Simulation summary

crystal & functional & remark & result \\
\hline
gaseous benzotriazole & ωB97M-V//ωB97X-D3(BJ) & more diffuse functions might bind the anion more; the ion is at best metastable; a dipole-bound anion wouldn't show in this basis & adiabatic EA -0.13 eV \\
gas-phase reaction SiH3(OEt) → SiH2 + EtOH & transition-state theory on ωB97M(2)//PBE0-D3(BJ) & not checked against measurements & log10[k∞(200 °C)/s⁻¹] -22.1; log10[k∞(300 °C)/s⁻¹] -15.8; log10[k∞(400 °C)/s⁻¹] -11.4 \\